crystal; symmetry; case; functional; remark; result
monoclinic hafnium oxide; P2_1/c; complex formed by Ba at the Hf position and N at the O position, charge +3, at a 3-fold site of O, C1 symmetry, local vibrational mode: the highest of 2, mainly a stretch of O-N; r2SCAN meta-GGA; its lab check passed, but had no case like this; "wave number within the harmonic approximation 1350 1/cm; harmonic frequency ω with nitrogen-15 substituted for the defect's nitrogen-14 atom 1322 1/cm; harmonic LVM frequency with one ¹⁶O located 1.25 Å from the defect N replaced by ¹⁸O 1323 1/cm"
gaseous SiH(OEt)3; -; name: triethoxysilane; ωB97M-V//ωB97X-D3(BJ); -; "O 2p character of the orbital vacated on vertical ionization 73 %; C 2p character of the orbital vacated on vertical ionization 16 %; H 1s character of the orbital vacated on vertical ionization 8 %; root-mean-square radius of the orbital emptied on vertical ionisation 2.1 angstrom"
reaction 2 Ni(CO)4(g) + SiH4(g) → Ni2Si(s) + 8 CO(g) + 2 H2(g); -; -; ωB97M-V with measured sublimation enthalpies and rev-vdW-DF2's formation energy of the solid; this method missed its lab check; enthalpy of reaction at 298 K -0.29 eV
amorphous GaZnO_x (Ga/Zn = 1/5); -; "Zn atom (bonded to 4 O; 3.41 Å from the defect) at interstitial H (charge -1; as a hydroxyl; nearest metals Zn at 2.4 Å, Zn at 2.4 Å, Zn at 2.6 Å, Zn at 2.6 Å and Zn at 3.3 Å)"; r2SCAN meta-GGA; "not checked against measurements; a learned potential made the glass; it may ionize in a larger cell; metals trap two of the electrons, and in HSE06 such forms are almost never as stable as charge +1; includes a lasting rearrangement of the glass; without the cell's charged background, about 0.2 eV higher per unit of positive charge; with the core hole its sign may differ"; "ΔE_B(Zn 1s, initial state) with respect to the pristine-film Zn average -0.12 eV; initial-state Zn 1s core-level shift (CLS) from the same atom's binding energy in the pristine structure -0.07 eV"
the aqueous oxidation of the Si-Si bond of Si(OH)-Si under the dimer of a nine-atom cage cut from Si(100) and capped with H (a cluster model of silicon) by H2O2; -; 3 further explicit waters, etchant at 1 mol/L, multistep oxidation; LC-ωPBE-D3(BJ)/SMD//B3LYP-D4; this method missed its lab check; "effective activation Gibbs energy at 25 °C (maximum rise above the lowest preceding minimum, reactants included) 104.6 kJ/mol; log10 k (Eyring, per bond, k in s⁻¹, 25 °C, 1 M etchant) -5.5"
loss of one H atom from adsorbed CH2 to the surface, forming CH* and H*, on Si-terminated WSi2(112) in the tetragonal phase; -; -; r2SCAN+rVV10//rev-vdW-DF2; "the same calculation in rev-vdW-DF2 missed its lab check; the surface itself rearranges"; forward barrier E_a,fwd, referenced to the adsorbed reactant 0.85 eV
gaseous NO2; -; name: nitrogen dioxide; B2GP-PLYP-D3(BJ)//ωB97X-D3(BJ); -; AEA 2.13 eV
the reaction H2* → 2 H* on Al-terminated θ-CuAl2(001) precovered with 9.6 Cl per nm²; -; 1.46 nm² cell; r2SCAN+rVV10//rev-vdW-DF2; "the same calculation in rev-vdW-DF2 missed its lab check on clean surfaces' barriers; the layer has a lower arrangement that the search missed; the saddle has no imaginary mode on a rigid slab; the surface itself rearranges; may include a further rebuilding of the surface; DFT didn't follow the whole path"; E_a,app (from the gas-phase reactant) 1.02 eV
Co(CH3CH(CH3)NC(CH2)NCH(CH3)CH3) adsorbed on Si-terminated CoSi2(111); -; -; rev-vdW-DF2; -; "d(Co_ads–Si_surf), shortest 2.27 angstrom; shortest bond between an Co atom of the adsorbate and an Co atom of the surface 2.52 angstrom; d(C_ads–Si_surf), shortest 1.94 angstrom; d(C_ads–Co_surf), shortest 2.05 angstrom; d(N_ads–Si_surf), shortest 1.81 angstrom; intramolecular Co–C bond length of the adsorbed species 2.30 angstrom"
ZrSi2; Cmcm; interstitial H, another low site, H next to 1 Si and 2 Zr, 1.47 Å from the nearest ideal Si site; r2SCAN meta-GGA; -; "net Bader charge of hydrogen -0.69 e; H Bader volume 5.2 Å3"
alpha-Al2O3; R-3c; Sn on Al's site; r2SCAN with HSE06 band edges; "such peaks were too low in GaN; this method missed its lab check on levels"; PL peak position for radiative hole capture by the -1 charge state 4.45 eV
single Ru atom adsorbed on Rh(100); -; -; r2SCAN+rVV10; "the program warned about an electronic state; functionals disagree on its spin"; "d_min(adatom–Rh) at the lowest-energy adsorption site 2.48 angstrom; adatom z coordinate at its ground-state site, with the clean surface's topmost atom at z = 0 1.62 angstrom; Bader partial charge at the energetically preferred site 0.22 e; Hirshfeld spin moment (absolute value) of the adsorbed atom at its global-minimum adsorption site 2.12 Bohr magnetons"
amorphous SiO2 slab terminated with OH at an areal density of 4.1 nm⁻²; -; "etch step (*O)Si(OH)3 + HCOOH(g) → *OH + Si(OCHO)(OH)3(g) (HCOOH breaking the last Si-O back bond; once the site has reacted with 2 H2O), Si site, reactant r(Si-O) = 1.61, 1.61, 1.63, 1.65 Å, rupture of the 1.63 Å bond, A_cell = 1.45 nm²"; transition-state theory on rev-vdW-DF2//r2SCAN+rVV10; "r2SCAN+rVV10 missed its lab check on barriers; a higher saddle may lie on the way; one patch of a glass that a learned potential made; one site of one small amorphous model; the products lie above the transition state; the surface is metastable, as it has a lower form"; "log10 reaction rate (s⁻¹ per free site, from gas, 1 Torr, 250 °C) -8.7; log10 reaction rate (s⁻¹ per free site, from gas, 1 Torr, 600 °C) -5.3; common logarithm of the rate coefficient in s⁻¹ for crossing the barrier from the adsorbed state at 25 °C -16.7; common logarithm of the rate coefficient in s⁻¹ for crossing the barrier from the adsorbed state at 250 °C -4.6; common logarithm of the rate coefficient in s⁻¹ for crossing the barrier from the adsorbed state at 600 °C 1.9"
β-Ga2O3; C2/m; S on O's site, in its lowest form at each charge; r2SCAN meta-GGA; not checked against measurements; "charge-state transition level (0/+2) referenced to the VBM 0.65 eV; pressure coefficient of the (+2/0) transition level relative to the valence band maximum 3 meV/GPa; pressure dependence of the (+2/0) level depth below E_C, d(E_C − E_T)/dP 43 meV/GPa"
beta-Si3N4; P63/m; Ge on Si's site next to a vacancy of N, charge -2, spin 1/2, on the N site with 3 Si at a mean 1.74 Å, about Cs symmetry; r2SCAN on HSE06 geometries; -; "total spin-up minus spin-down population of the Ge atoms 0.33 electrons; total spin-up minus spin-down population of the N atoms 0.36 electrons; total spin-up minus spin-down population of the Si atoms 0.31 electrons"
reaction Mo(Cp)* → Mo* + (Cp)* on Mo(110); -; -; harmonic transition-state theory on rev-vdW-DF2; this method missed its lab check on barriers; "log10 of the forward rate constant in s⁻¹ at 200 °C 11.0; log10 of the forward rate constant in s⁻¹ at 300 °C 11.3; log10 of the forward rate constant in s⁻¹ at 400 °C 11.5; log10 of the backward rate constant in site⁻¹ s⁻¹ at 300 °C and unit coverages 11.1"
a-TiO2 slab with 4.1 surface OH per nm²; -; reaction MoO2(acac)2 → MoO2(acac)* + acac* (MoO2(acac)2 = bis(acetylacetonato)dioxomolybdenum), 1.46 nm² periodic slab model; optB88-vdW//r2SCAN+rVV10; "r2SCAN+rVV10 missed its lab check on barriers; a higher saddle may lie on the way; an unconfirmed saddle; one patch of a glass that a learned potential made"; transition-state energy relative to the separated reactants -1.16 eV
clean Si(001)-2×1; -; "band of the Ge-Si stretch of SiH3 bonded to Ge (mixed with the motion of the slab's own bonds; one mode per cell) at the reacting site after the step SiH4(g) → SiH3* + H* (at neighbouring atoms of two dimers in one row (bare Si and bare Ge)), 2.4 nm² cell"; r2SCAN+rVV10; "not checked against measurements; this method's intensities are noisy on Si and Ge, and weak ones by twofold or more; the product may have lower forms"; infrared intensity per cell for polarization perpendicular to the surface 0.0 km/mol
ruthenium (Ru); P6_3/mmc; interstitial N (N_i) diffusion, along [001], the fastest diffusion direction, p(NH3) = p(H2) = 1 bar, assuming a dilute solution and no compound formation; RPBE + harmonic transition-state theory on rescaled r2SCAN geometries and vibrations; the same calculation in r2SCAN missed its lab check on diffusivities; "base-10 logarithm of the permeability in atoms per meter per second at 100 °C -24.1; base-10 logarithm of the permeability in atoms per meter per second at 400 °C -2.8; base-10 logarithm of the permeability in atoms per meter per second at 800 °C 7.2"
a free-standing (001) film of 6 cation layers cut from polar orthorhombic (Pca21) HfO2; -; polar axis c, 1×2 cell, with 2 × (OH⁻ added on the positive face and H⁺ added on the negative face), doped with 2 Lu for Hf and 1 O vacancy per 52 Å² cell, dopants in the outermost cation layer at the polarization's negative face; one-shot HSE06 on r2SCAN+rVV10 orbitals and geometries; "not checked against measurements; sensitive to the arrangement of H; the k-mesh can miss a band edge; 4f levels left out"; "IP of the P+ surface 7.51 eV; ionisation energy at the polarisation's negative face 6.25 eV; electron affinity (positive polarization face) 2.81 eV; electron affinity E_vac − E_C on the side with negative bound polarization charge 1.54 eV; calculated bandgap (counting any surface states) 4.71 eV"
amorphous InGaZnO_x (In/Ga/Zn molar ratio 3/1/1); -; O atom (neighbours Ga at 1.88 Å (which has 4 O), In at 2.17 Å (6 O), In at 2.24 Å (6 O), In at 2.38 Å (5 O)), defect-free, melt-quenched sample 1, broadened by 1 eV, energy scale aligned to the experimental peak of ZnO; r2SCAN with half a core hole; "not checked against measurements; a learned potential made the glass"; "O K-edge XAS peak cross-section (1st of 2 peaks) 1.37 Mb; maximum cross-section σ_max of O K-edge absorption peak 2 of 2 0.80 Mb"
perovskite compound KNbO3; -; epitaxial (001) film, -3% in-plane biaxial strain, P4mm symmetry; HSE06 on r2SCAN+rVV10 geometries; not checked against measurements; calculated bandgap 3.06 eV
the aqueous oxidation of the Si-Si bond of SiH-Si at a corner of a ten-atom cage cut from silicon and capped with H, as on a (111) face (a cluster model of silicon) by peracetic acid; -; 3 further explicit waters, etchant at 1 mol/L, one-step oxidation; PBE0-D3(BJ)/SMD//B3LYP-D4; this method missed its lab check; "ΔG of the reactant complex vs. separated reactants (25 °C) 19.7 kJ/mol; Gibbs energy of the transition state relative to the separated reactants (2 Si-O bonds form, Si-Si breaks, O-O breaks and H transfer, 25 °C) 106.0 kJ/mol; ΔG_PC relative to isolated reactants (T = 25 °C) -418.3 kJ/mol"
amorphous InGaZnO4 (cooled at 3 K/ps); -; O atom (neighbours In at 2.06 Å (which has 6 O), In at 2.09 Å (5 O), In at 2.13 Å (6 O)), defect-free, quenched sample 4, 1 eV broadening, energy scale calibrated to ZnO's measured peak; r2SCAN with a full core hole; "not checked against measurements; a learned potential made the glass"; "O K-edge XAS peak cross-section (1st of 3 peaks) 0.85 Mb; maximum cross-section σ_max of O K-edge absorption peak 2 of 3 0.84 Mb; σ_abs at the 3rd of 3 O K-edge peaks 0.44 Mb"
gaseous AlMe2(NEt2); -; name: (diethylamido)dimethylaluminium; r2SCAN-D4//ωB97X-D3(BJ); not checked against measurements; first adiabatic ionization energy 7.17 eV
indium nitride (InN); P6_3mc; Mn substituting for In at the I2 intrinsic stacking fault on (0001), q = -1; r2SCAN meta-GGA; -; "magnetic moment of Mn at the site nearest the fault plane 4.20 Bohr magnetons; magnetic moment of the manganese atom at a site remote from the fault plane 4.20 Bohr magnetons"
aqueous cleavage of the Si-O bond of Si(OPO(OH)2)(OSiH3)2-OSiH3 (a cluster model of SiO2) by water; -; microsolvated by 3 additional waters, in pure water, associative channel; PBE0-D3(BJ)/SMD//B3LYP-D4; "this method missed its lab check; the change with temperature is unreliable"; "log10(k_Eyring/s⁻¹) per bond at 80 °C in pure water 2.3; log10(k_Eyring/s⁻¹) per bond at 160 °C in pure water 4.0"
clean Cu(111) surface; -; "reaction HfCp(NMe2)3 → Hf(C5H5)(NMe2)2* + NMe2* (HfCp(NMe2)3 = (cyclopentadienyl)tris(dimethylamido)hafnium) at a full inhibitor layer of butyl(dimethylamino)dimethylsilane (bound by SiMe2(nBu)(NMe2) → SiC8H20N* + ½ H2; 1.3 per nm²), less one molecule per cell,, 1.48 nm² periodic slab model"; optB88-vdW//r2SCAN+rVV10; "not checked against measurements; the inhibitors move aside, over an unknown barrier"; "transition-state energy relative to the separated reactants -0.22 eV; activation barrier from the adsorbed state 1.19 eV; E_TS(inhibited) − E_TS(uninhibited), each at its best site 0.18 eV; reaction energy to the adsorbed products, relative to the separated reactants -1.09 eV"
the gas-phase ligand exchange ZrF4 + Si2H6 → ZrHF3 + SiH3SiH2F; -; -; r2SCAN-D4//ωB97X-D3(BJ); not checked against measurements; H(products) − H(reactants) at 298 K 110.7 kJ/mol
SiCl(CH3)2 on the (110) surface of tungsten; -; -; rev-vdW-DF2; some starts fell apart, so it may be short-lived; "d(Si_ads–W_surf), shortest 2.53 angstrom; d(Cl_ads–W_surf), shortest 2.57 angstrom; longest C-Si bond length in the adsorbate 1.91 angstrom; intramolecular Si–Cl bond length of the adsorbed species 2.27 angstrom"
interstitial O in amorphous In-Ga-Zn oxide (In:Ga:Zn = 3:1:2); -; at a site where it rests at charge 0 as a peroxide ion, with O bonded to In at 2.15 Å, In at 2.17 Å, and O bonded to Zn at 2.00 Å, In at 2.26 Å; HSE06 (relaxed in HSE06); "a learned potential made the glass; not checked against measurements, and a related check on crystals missed; one site in one model"; "charge-state transition level (−1/0) under the CBM 0.64 eV; charge-state transition level (−2/−1) under the CBM 1.18 eV; charge-state transition level (−2/0) referenced to the VBM 1.37 eV; charge-state transition level (−1/0) referenced to the VBM 1.64 eV; charge-state transition level (−2/−1) referenced to the VBM 1.10 eV"
wurtzite Al0.75Sc0.25N with Hf on 8.33% of the cation sites and C on 8.33% of the anion sites; -; stress-free, one quasi-random Al32Sc12Hf4C4N44 cell, uniform polarization reversal through the layered hexagonal structure; r2SCAN meta-GGA; "the same calculation in r2SCAN+rVV10 missed its lab check; real films switch at far lower fields"; "E_c,int from the path's maximum slope, forward direction 14.8 MV/cm; theoretical intrinsic coercivity from the steepest slope of the polarization-reversal path, backward 12.4 MV/cm"